First-principles data

Calculations on the gas-phase dissociation LaH(OEt)2 → La(OEt)2 + H with ωB97M-V//ωB97X-D3(BJ) (remark: not checked against measurements) yield a ΔE_diss(0 K) of 2.89 eV.